Computed values

4H-carborundum, Be$_\text{C}$, 4H polytype, charge -1, spin 1/2, on the quasi-cubic site of C, about Cs symmetry, nucleus: Si with 3 C at 1.88 to 1.92 Å and 1 Be at 2.02 Å, 2.02 Å from the atom with the most spin, mean of 2 alike
functional: HSE
remark: the isotropic part lacks core polarization
principal ²⁹Si hyperfine value (smallest in size): -127 MHz
principal ²⁹Si hyperfine value (middle in size): -130 MHz
principal ²⁹Si hyperfine value (largest in size): -217 MHz